Computed values

a free-standing (100) film of 5 cation layers cut from rutile (P42/mnm) GeO2, bare | one-shot HSE06 on r²SCAN+rVV10 orbitals and geometries (remark: not checked against measurements; the k-mesh can miss a band edge) | ionisation energy (mean of both faces) 9.69 eV | average electron affinity (EA) of the top and bottom surfaces 5.64 eV | calculated bandgap energy (counting any surface states) 4.0 eV
amorphous SiO2 with a surface OH density of 4.1 nm⁻², gain peak (mostly the C-H stretch of CH bonded to two C) in the infrared difference spectrum (after less before, reacting groups only, field normal to the surface, 20 cm-1 line width) of the step O-H* + SiPh(OMe)3 → O-SiPh(OMe)2* + MeOH, cell covering 1.5 square nanometres | r²SCAN+rVV10 (remark: not checked against measurements; one small patch, and a learned potential made the glass; the product may have lower forms) | per-cell gain in infrared absorption intensity, given as that of one equally tall line 1.9 km/mol
amorphous InGaZnO4 with a low mass density of 5.53 g cm⁻³, Zn atom (bonded to 3 O and 1 H; to 5 O without the defect; 1.69 Å from the defect) at an O vacancy holding one H (charge -1; as H on metal; the missing O was bonded to 1 Ga and 3 Zn; nearest metals Zn at 2.0 Å, Ga at 2.2 Å, Zn at 2.5 Å, Zn at 2.5 Å and Zn at 2.7 Å) | r2SCAN (remark: such values missed their lab check; a learned potential made the glass; it may ionize in a larger cell; metals trap two of the electrons, and in HSE06 such forms are almost never as stable as charge +1; the sign means little, as η is near 1) | ⁶⁷Zn quadrupolar coupling constant C_Q 18.5 MHz | electric-field-gradient (EFG) asymmetry η 0.95
gaseous In(OMe)2⁺, cation of: dimethoxoindium | ωB97M-V//ωB97X-D3(BJ) | spin multiplicity of the ground state 1